Simulation summary

delafossite AgAlO2 in R-3m was studied in PBE+D3, where its calculated lowest direct band-gap energy E_dir equals 2.938 eV.